DFT results

MnCl3 (manganese(III) chloride) [Cc]
functional: r²SCAN+rVV10
effective mass of electrons: 10.72 m0

CaSeO2 [P1]
functional: optB86b-vdW
ρ: 3.88 g/cc
energy relative to competing phases: 94 meV per atom

ThRhIn5 [P4/mmm]
functional: r2SCAN
calculated band gap E_g: 0.00 eV

KTaWN4 [I-4]
functional: HSE06
ΔE_f: -0.67 eV atom⁻¹

WNiIr2 [Cmcm], (221)-oriented surface, non-spin-polarized
functional: PBEsol
γ_surf: 3.04 J/m^2

Rb5TaCu2P4 [P-1]
functional: r2SCAN
V/N: 29.4 Å^3/atom

wurtzite-derived Mg2PN3
functional: r²SCAN+rVV10
ΔE_f: -1.18 eV atom⁻¹

Li2TiTeO6 [Pnn2]
functional: r2SCAN
V/N: 10.4 Å^3/atom

Ge3SiAs4Se4 [Pnn2]
functional: HSE06
calculated lowest direct bandgap: 2.42 eV

Li2In3 [P4/mmm]
functional: r2SCAN
ΔE_f: -0.28 eV atom⁻¹

Mg2IrH3 [I-42m]
functional: PBEsol
V/N: 11.0 Å^3/atom

Ag2BiInTe4 [I-42m]
functional: r²SCAN+rVV10
ΔE_f: -0.16 eV atom⁻¹

Li4MnOF4 [I4/mmm]
functional: r²SCAN+U
net magnetic moment μ: 0.00 μB per atom

Re2Cu8Al5 [P-3m1]
functional: r²SCAN+rVV10
ρ: 8.81 g/cc
energy relative to competing phases: 101 meV per atom
E_coh: 4.66 eV atom⁻¹
electronic density of states at the Fermi level N(E_F): 0.30 per eV per atom

SnGeF4 [P21]
functional: r²SCAN+rVV10
V/N: 16.0 Å^3/atom

CaPb3Te4 [Pm-3m]
functional: PET-OMAD, Reuss's bound at 300 K (on a structure that the potential relaxed and DFT didn't)
Reuss bulk modulus at 300 K from a machine-learning interatomic potential: 36 GPa

Ti4Tc [I4/m]
functional: r2SCAN
V/N: 16.3 Å^3/atom

AgNbMoO6 [P-1]
functional: r2SCAN
net magnetic moment μ: 0.00 μB per atom

LaBiS2I2 [Pmm2]
functional: r²SCAN+D4
remark: or more
m*_e along the heaviest axis: 50 m0

BaAgBi [P63/mmc]
functional: r²SCAN+rVV10
ρ: 7.69 g/cc
energy relative to competing phases: -53 meV per atom
E_coh: 3.44 eV atom⁻¹
electronic density of states at the Fermi level N(E_F): 0.00 per eV per atom

BaZnInP2 [R-3m]
functional: HSE06
calculated lowest direct bandgap: 1.17 eV

Mg2ScS3 [C2/m]
functional: r2SCAN
calculated band gap E_g: 0.00 eV

La4BC5 [Cmmm]
functional: r2SCAN
ρ: 6.07 g/cc
E_coh: 6.34 eV atom⁻¹
electronic density of states at the Fermi level N(E_F): 0.26 per eV per atom

rhombohedral perovskite lanthanum aluminate
functional: r2SCAN
ρ: 6.51 g/cc
energy relative to competing phases: -70 meV per atom
E_coh: 6.83 eV atom⁻¹
measured: density 6.51 g/cm³ (pseudocubic perovskite, single crystal, 298 K)

CsNO2 [Amm2]
functional: r²SCAN+rVV10
ρ: 3.72 g/cc
energy relative to competing phases: 20 meV per atom
E_coh: 3.85 eV atom⁻¹
measured: CsNO2 (cubic, Pm-3m): density 3.5 g/cm³

Cu3Be2H [I4/mmm]
functional: r2SCAN
ΔE_f: 0.08 eV atom⁻¹

HfTeCl2 [Immm]
functional: PBE
calculated band gap E_g: 0.00 eV

Ti3VSn2N2 [P3m1]
functional: r2SCAN
ρ: 6.73 g/cc
E_coh: 5.39 eV atom⁻¹
electronic density of states at the Fermi level N(E_F): 0.58 per eV per atom

Cs3Nb(O2)4 [I-42m]
functional: r²SCAN with independent particles and HSE06's gap, at long wavelengths
Δn(ω→0) in the IPA: 0.066
long-wavelength refractive index (IPA): 1.73

defect chalcopyrite zinc gallium telluride
functional: r2SCAN
net magnetic moment μ: 0.00 μB per atom

alpha-hafnium nitride iodide
functional: r2SCAN
ion-clamped dielectric constant (r²SCAN): 5.68

α-tin selenide [Pnma]
functional: r²SCAN+rVV10
m_h* along the heaviest direction: 0.93 m0
splitting between the top two valence bands at the VBM: 0.51 eV
closest approach in energy of the next band to the lowest conduction band in the vicinity of the CBM: 0.64 eV
smallest separation ΔE_min to the next band for near-edge hole states: 0.00 eV
magnitude of the exchange splitting of the conduction band edge: 0.00 eV
absolute VBM offset between spin channels: 0.00 eV
measured: hole mass 0.15 m_e (orthorhombic, distorted NaCl)